Within ωB97X-D3(BJ), the gas-phase addition W((CH3)3CN)2(N(CH3)2)2 + NH3 → W((CH3)3CNH)((CH3)3CN)(N(CH3)2)2(NH2) is found to have an entropy of activation at 298 K with respect to the free reactants (singlet channel, 1 bar standard state) of -184.6 J/(mol K) and a zero-point energy correction to the activation enthalpy from separated reactants (singlet pathway) of 1.4 kJ mol⁻¹.